## Na₃NbS₄ [I4̄3m, No. 217]
HSE06 results
calculated band gap E_g: 2.66 eV